Calculated properties

| crystal | space group | case | theory | remark | result |
|---|---|---|---|---|---|
| GaN(10-10), with one NH2 on each top Ga and one H on each top N | - | reaction N-H* + Ti(NMe2)4 → N-Ti(NMe2)3* + HNMe2 (first ligand exchange), 0.99 nm² cell | RPBE//r2SCAN+rVV10 | r2SCAN+rVV10 missed its lab check on barriers | activation barrier (from the adsorbed state) 1.07 eV; transition-state energy (relative to the separated reactants) 2.44 eV; reverse barrier (from the adsorbed products) 0.31 eV |
| Pt(CH3O)2F4 + CH3OH → Pt(CH3O)3F3 + HF TS (protolysis, gas phase) | - | triplet path | ωB97X-D3(BJ) | - | magnitude of the imaginary frequency 130 cm-1; total Hirshfeld charge on the first reactant's atoms -0.27 e; net spin population on the first reactant's atoms 1.00 |
| gas-phase reaction HfCp2Cl2 + Si(NH2)4 → Hf(NHSi(NH2)3)Cp2Cl + HCl | - | second reactant: a molecular model of an amino group; surface modeled: silicon nitride | ωB97X-D3(BJ) | - | reaction entropy at 298 K and 1 bar -30.5 J/(mol K); zero-point contribution to the reaction enthalpy -11.3 kJ/mol |
| one Y atom on a free-standing trigonal-prismatic (1H) MoSe2 monolayer with two adjacent Se top-bottom pairs missing | - | - | RPBE on r2SCAN+rVV10 geometries | the same calculation in r2SCAN+rVV10 missed its lab check | binding energy (at its deepest site, against the free atom, positive if bound) 5.09 eV; energy relative to an adatom on the pristine sheet (at its deepest site) -3.69 eV |
| AlN | - | Zn(Al)-Ca(Al) complex, charge +1, spin 3/2, about Cs symmetry, nucleus: Zn with 4 N at 1.97 to 2.07 Å, part of the defect, 3.96 Å from the atom with the most spin | PBEsol on HSE06 geometries | a state with opposed spins is lower; the ground state is unsure; the isotropic part lacks core polarization | isotropic ⁶⁷Zn hyperfine coupling a -6.98 MHz; axial ⁶⁷Zn hyperfine coupling b (A∥ = a + 2b) 2.37 MHz |
| amorphous indium-zinc oxide (1:1 In:Zn) | - | Zn atom (bonded to 4 O at 1.96 to 2.00 Å) (the lower in coupling of 2 such), defect-free, quenched sample 6 | r²SCAN | such values missed their lab check; a learned potential made the glass | quadrupole coupling C_Q of ⁶⁷Zn 19.1 MHz; field-gradient asymmetry η 0.13 |
| reaction Ru(C6H6)(chd)* → Ru(cyclo[CH2CHCHCHCHCH])(C6H6)* + H* on Al/Ru-terminated RuAl(110) | - | chd: 1,3-cyclohexadiene | rev-vdW-DF2 | this method puts whole depositions too far uphill; an adsorbate's ring lies on the surface, and has nearly left its metal | reaction energy (each species adsorbed separately) -1.98 eV |
| o-ZrO2 (Pca2₁, polar) | - | clamped to the polar phase's (101) plane at +1% biaxial strain, in its own lowest orientation | PBEsol | not checked against measurements | energy relative to the polar Pca21 film -0.2 meV per formula unit |
| CuAl2 | I4/mcm | dissolved Sc, rich limits set by the pure elements or spontaneous vacancies, ignoring other compounds | r²SCAN | this method missed its lab check; this route is in doubt | equilibrium activation energy of diffusion by Al vacancies, from its most stable site (Cu-rich) 1.66 eV; equilibrium activation energy of diffusion by Al vacancies, from its most stable site (Al-rich) 1.90 eV |
| reactant adduct in the vapor-phase ligand-exchange step TiH3Cl + SiH4 → TiH4 + SiH3Cl | - | singlet | ωB97X-D3(BJ) | - | entropy at 298 K and 1 bar relative to the separated reactants -128.8 J/(mol K); Ti-Si distance (additional bond between the two reactants) 2.51 Å; Ti-Si Mayer bond order (additional bond between the two reactants) 0.55; Ti-H distance (additional bond between the two reactants) 2.00 Å; Ti-H Mayer bond order (additional bond between the two reactants) 0.24; H-Si distance (additional bond between the two reactants) 1.90 Å |
| theta-Al2O3 | - | Hf diffusing interstitially, path: the lowest for long-range travel along one line, charge +2 | r²SCAN | depends on the cell's size; a rival form or path lies close; not checked against measurements | migration barrier at a hydrostatic volume change of -1.5% 2.569 eV; migration barrier at a hydrostatic volume change of +1.5% 2.817 eV; migration barrier at -2% biaxial strain in the (001) plane 2.841 eV; migration barrier at +2% biaxial strain in the (001) plane 2.633 eV; migration barrier at -1% strain under uniaxial stress along [100] 2.800 eV; migration barrier at +1% strain under uniaxial stress along [100] 2.586 eV |
| cubic SrTiO3 (Pm-3m) with Ta on 12.5% of the Ti sites (2.1×10²¹ cm⁻³) | - | periodic array of neutral dopants, at the undoped r2SCAN lattice, no spin-orbit coupling | HSE06 on r2SCAN geometries | this method missed its lab check; forms that distort the whole host were lower | Fermi level above the valence band edge 3.767 eV; optical effective mass of the electrons 0.681 m_e; unscreened plasma energy 2.06 eV |
| gaseous Al(AsH3) | - | name: (arsine)aluminium | binary-encounter-Bethe (BEB) theory on G0W0 levels//ωB97X-D3(BJ) | not checked against measurements | electron energy at the peak of the ionization cross section 44 eV |
| reactant adduct in the vapor-phase ligand-exchange step MoO2(C2H5)Cl + Zn(C2H5)2 → MoO2(C2H5)2 + Zn(C2H5)Cl | - | singlet | ωB97X-D3(BJ) | - | Zn-Cl distance (bond that the reaction forms) 3.24 Å; Zn-Cl Mayer bond order (bond that the reaction forms) 0.02 |
| gaseous SnCl(OH) | - | name: chloro(hydroxo)tin | binary-encounter-Bethe (BEB) theory on Hartree-Fock orbitals with an ωB97M-V threshold | this method missed its lab check | peak total electron-impact ionization cross section 8.58 Å² |
| HCOOH* → HCO* + OH* on the Ru(10-15) surface with 1.8 (Cp) nm⁻² preadsorbed | - | 1.69 nm² cell | rev-vdW-DF2 | this method missed its lab check on clean surfaces' barriers | activation barrier from the adsorbed reactant 0.43 eV; reverse activation barrier from the separately adsorbed products 1.61 eV |